Computed values

Task: estimate the PBEsol result for Ba2CaMgCd2Sb2As2 (space group Cm) (remark: doubtful: the gap is so narrow that the bands may be inverted).
Answer: harmonic mean of the directional hole effective masses 0.173 m_0

Q: What does r2SCAN give for yttrium silver selenide (YAgSe2) (space group C2/m, monoclinic)?
A: The harmonic mean of the directional hole effective masses is 0.397 m_0, the Hill-averaged shear modulus GH is 18.35 GPa, the E_VRH is 48.52 GPa, the Voigt-Reuss-Hill Poisson ratio ν_VRH is 0.322 and the longitudinal wave velocity of the polycrystalline aggregate is 3.530 km s⁻¹.

Q: What does EV93 give for cesium gallium bromide (CsGaBr6) (space group P1, triclinic) (remark: doubtful)?
A: The harmonic mean of the directional hole effective masses is 2.167 m_0.

Task: estimate the r2SCAN result for double perovskite tricalcium tungstate (remark: doubtful).
Answer: harmonic mean of the directional hole effective masses 4.001 m_0

Q: What does r2SCAN+D3(BJ) give for PAt3 (space group R-3, rhombohedral) (-0.75% isotropic strain within the (0001) plane)?
A: The harmonic mean of the directional hole effective masses is 1.497 m_0.

Task: estimate the rev-vdW-DF2 result for C6H8N2O4S (space group P21/m, monoclinic) (remark: doubtful).
Answer: harmonic mean of the directional hole effective masses 7.573 m_0

Q: What does r2SCAN give for Li4CdN2 (space group C2/m)?
A: The harmonic mean of the directional hole effective masses is 1.208 m_0 and the median optical transition energy is 3.980 eV.

Q: What does N12 give for scandium bismuth oxide (ScBiO3) (space group C2/m, monoclinic)?
A: The harmonic mean of the directional hole effective masses is 2.086 m_0.

Q: What does PBEsol give for TaCu3S3Te (space group R3m, rhombohedral) (under uniaxial strain of +2% in the [1-100] direction, other dimensions fixed)?
A: The harmonic mean of the directional hole effective masses is 0.595 m_0, the strain-induced change in total energy is 1.803 meV atom⁻¹ and the σ (uniaxial, tension positive) is 1.462 GPa.

Task: estimate the LAK result for magnesium bismuth oxide (MgBi2O4) (space group C2/m, monoclinic) (remark: doubtful).
Answer: harmonic mean of the directional hole effective masses 1.024 m_0

Task: estimate the mTASK result for CuSbSeTe (space group R-3m) (remark: doubtful).
Answer: harmonic mean of the directional hole effective masses 0.497 m_0

Task: estimate the TASK result for C10H8Br2Cl2N2Pd (space group P-1, triclinic) (1 GPa) (remark: doubtful).
Answer: harmonic mean of the directional hole effective masses 5.766 m_0